DFT results

Compound	Space group	System	Functional	Remark	Result
(110) CmO2 surface	#225	9.5 Å film	PBEsol+SOC	doubtful	electron work function 4.4 eV
L12 Ru3Nb	-	Cr dopant on a Ru site (CrRu), 1 in 24	HSE06	-	near-Fermi-level density of states (DOS, window half-width ≈ 0.4 eV) 0.704 states/eV per atom; spin polarization near EF 2.22 %; largest on-site spin moment 3.386 μB
V3Te2	#139	two-dimensional crystal, 3 layers	r2SCAN+D3(BJ)	-	electron work function 3.9 eV
MnRhSe4	#2	-	LDA	-	net magnetization 0.4 μB per atom